Task: estimate the transition-state theory on optB88-vdW//r²SCAN+rVV10 result for the reaction C8H17S* → C8H17* + S* at a full inhibitor layer of 1-octanethiol (bound by OctSH → C8H17S* + ½ H2; 6.1 per nm²) on clean Cu(111) (1.48 nm² cell) (remark: r2SCAN+rVV10 missed its lab check on layers' densities and losses; the product can fall back, so it assumes a further step that takes 1 s; the products may lie far above their lowest places).
Answer: lg(r_net / s⁻¹) per site, competing pathways excluded, T = 150 °C -15.0, lg(r_net / s⁻¹) per site, competing pathways excluded, T = 250 °C -12.2, lg(r_net / s⁻¹) per site, competing pathways excluded, T = 350 °C -10.2 and lg(r_net / s⁻¹) per site, competing pathways excluded, T = 450 °C -8.8

Task: estimate the HISS result for a-In-Ga-Zn-O (In:Ga:Zn = 1:1:4) containing an H_i defect (156-atom sample no. 6, Fermi level at the conduction band minimum, against ½H2) (remark: a learned potential made the glass; the activation energy is too high, to judge by measurements).
Answer: formation energy of the most stable site plus percolation barrier for migration, charge +1 0.64 eV

Q: What does DFT-PBEsol give for the band of the rock of CH3 bonded to N (the 2nd highest in wavenumber of 3 such; one mode per cell) at the reacting site after the step O-H* + SiMe2(NMe2)2 → O-SiMe2(NMe2)* + HNMe2 on hydroxylated m-HfO2(-111) with 2.3 terminal and 2.3 bridging OH groups per nm² (1.3 nm² cell) (remark: such values missed their lab check in r2SCAN+rVV10; the product may have lower forms)?
A: The harmonic frequency ω is 1134 1/cm.

Task: estimate the r²SCAN+rVV10 result for the reaction Si-CH3 + HCl → Si-Cl + CH4 of one molecule with one Si-CH3 bond in amorphous carbon-doped silicon oxide (SiCOH) with a methyl/Si molar ratio of two thirds (represented by Si27C18O45H54) (at one 1.84 Å bond picked as typical, with the attacked Si bonded to 3 O and 1 C, and the leaving C to 3 H and 1 Si at angles of 107°, 112° and 113° to the bond) (remark: this method missed its lab check on reaction energies; the glass is a bond-switching model).
Answer: reaction energy (relative to the gas-phase molecule and pristine glass, by-product in the gas phase, negative if exothermic) -1.05 eV